Calculated properties

1. MoReS2Se2 [P3m1]: PBE+D3(BJ) density of states within about 0.2 eV of the Fermi energy 0.485 states/eV per atom